Simulation summary

beryllium and tin co-doped AlN, rocksalt phase, at 16.7% and 16.7% of the cation sites, respectively, fully relaxed, single Al32Be8Sn8N48 SQS by HSE06 on r2SCAN+rVV10 geometries (remark: not checked against measurements) => highest filled level relative to the wurtzite phase's (aligned at the anions) 0.06 eV, lowest empty level relative to the wurtzite phase's (aligned at the anions) 1.03 eV
beryllium and germanium co-doped GaN, rocksalt phase, at 16.7% and 16.7% of the cation sites, respectively, fully relaxed, single Ga32Be8Ge8N48 SQS by HSE06 on r2SCAN+rVV10 geometries (remark: not checked against measurements) => highest filled level relative to the wurtzite phase's (aligned at the anions) -0.23 eV, lowest empty level relative to the wurtzite phase's (aligned at the anions) -1.03 eV
rock salt AlN with Be on 4.17% of the cation sites and Ti on 4.17% of the cation sites, stress-free, one quasi-random Al44Be2Ti2N48 cell by HSE06 on r2SCAN+rVV10 geometries (remark: not checked against measurements) => highest filled level relative to the wurtzite phase's (aligned at the anions) 0.81 eV, lowest empty level relative to the wurtzite phase's (aligned at the anions) -0.57 eV
layered hexagonal (held flat) AlN with Fe on 8.33% of the cation sites, stress-free, one quasi-random Al44Fe4N48 cell by HSE06 on r2SCAN+rVV10 geometries (remark: not checked against measurements) => highest filled level relative to the wurtzite phase's (aligned at the anions) 0.69 eV, lowest empty level relative to the wurtzite phase's (aligned at the anions) -0.31 eV
sphalerite-structure AlN:(In,Gd) with 4.17 at.% In and 4.17 at.% Gd relative to all cations, fully relaxed, single Al44In2Gd2N48 SQS by HSE06 on r2SCAN+rVV10 geometries (remark: not checked against measurements; 4f levels left out) => highest filled level relative to the wurtzite phase's (aligned at the anions) -0.04 eV, lowest empty level relative to the wurtzite phase's (aligned at the anions) -0.60 eV
zinc blende Zn0.67Mg0.33O with S on 4.17% of the anion sites, fully relaxed, single Zn32Mg16O46S2 SQS by HSE06 on r2SCAN+rVV10 geometries (remark: not checked against measurements) => highest filled level relative to the wurtzite phase's (aligned at the anions) 0.03 eV, lowest empty level relative to the wurtzite phase's (aligned at the anions) -0.12 eV
zinc and silicon co-doped Al0.67Sc0.33N, rocksalt phase, at 8.33% and 8.33% of the cation sites, respectively, fully relaxed, single Al24Sc16Si4Zn4N48 SQS by HSE06 on r2SCAN+rVV10 geometries (remark: not checked against measurements) => highest filled level relative to the wurtzite phase's (aligned at the anions) 1.14 eV, lowest empty level relative to the wurtzite phase's (aligned at the anions) -0.58 eV
AlN with dual cation substitution by In (4.17%) and La (4.17%) in the layered-hexagonal (h-BN-type) phase, layers held planar, fully relaxed, single Al44In2La2N48 SQS by HSE06 on r2SCAN+rVV10 geometries (remark: not checked against measurements) => highest filled level relative to the wurtzite phase's (aligned at the anions) 0.77 eV, lowest empty level relative to the wurtzite phase's (aligned at the anions) 0.13 eV
lithium and titanium co-doped AlN, rocksalt phase, at 2.08% and 4.17% of the cation sites, respectively, fully relaxed, single Al45Ti2LiN48 SQS by HSE06 on r2SCAN+rVV10 geometries (remark: not checked against measurements) => highest filled level relative to the wurtzite phase's (aligned at the anions) 0.17 eV, lowest empty level relative to the wurtzite phase's (aligned at the anions) -1.17 eV
GaN with dual cation substitution by Ca (25%) and Nb (12.5%) in the layered-hexagonal (h-BN-type) phase, layers held planar, fully relaxed, single Ga30Ca12Nb6N48 SQS by HSE06 on r2SCAN+rVV10 geometries (remark: not checked against measurements) => highest filled level relative to the wurtzite phase's (aligned at the anions) -0.14 eV, lowest empty level relative to the wurtzite phase's (aligned at the anions) -0.42 eV
rock salt GaN with Dy on 4.17% of the cation sites, stress-free, one quasi-random Ga46Dy2N48 cell by HSE06 on r2SCAN+rVV10 geometries (remark: not checked against measurements; 4f levels left out) => highest filled level relative to the wurtzite phase's (aligned at the anions) 0.28 eV, lowest empty level relative to the wurtzite phase's (aligned at the anions) -1.22 eV
sphalerite-structure Al0.67Sc0.33N:(Zn,Si) with 2.08 at.% Zn and 2.08 at.% Si relative to all cations, fully relaxed, single Al30Sc16SiZnN48 SQS by HSE06 on r2SCAN+rVV10 geometries (remark: not checked against measurements) => highest filled level relative to the wurtzite phase's (aligned at the anions) 0.04 eV, lowest empty level relative to the wurtzite phase's (aligned at the anions) -0.84 eV
zincblende AlN with 2.08% of the cations replaced by Hf and 2.08% of the anions by C, fully relaxed, single Al47HfCN47 SQS by HSE06 on r2SCAN+rVV10 geometries (remark: not checked against measurements) => highest filled level relative to the wurtzite phase's (aligned at the anions) 0.11 eV, lowest empty level relative to the wurtzite phase's (aligned at the anions) -1.27 eV
layered hexagonal (held flat) ZnO with Na on 16.7% of the cation sites and Y on 16.7% of the cation sites, stress-free, one quasi-random Zn32Na8Y8O48 cell by HSE06 on r2SCAN+rVV10 geometries (remark: not checked against measurements) => highest filled level relative to the wurtzite phase's (aligned at the anions) -0.19 eV, lowest empty level relative to the wurtzite phase's (aligned at the anions) 0.07 eV
rock salt Zn0.67Mg0.33O with Al on 8.33% of the cation sites and compensating vacancies on 4.17% of the cation sites, stress-free, one quasi-random Zn26Mg16Al4O48 cell by HSE06 on r2SCAN+rVV10 geometries (remark: not checked against measurements) => highest filled level relative to the wurtzite phase's (aligned at the anions) -0.20 eV, lowest empty level relative to the wurtzite phase's (aligned at the anions) 0.68 eV
GaN with dual cation substitution by Mg (6.25%) and W (2.08%) in the layered-hexagonal (h-BN-type) phase, layers held planar, fully relaxed, single Ga44Mg3WN48 SQS by HSE06 on r2SCAN+rVV10 geometries (remark: not checked against measurements) => highest filled level relative to the wurtzite phase's (aligned at the anions) 0.40 eV, lowest empty level relative to the wurtzite phase's (aligned at the anions) 0.20 eV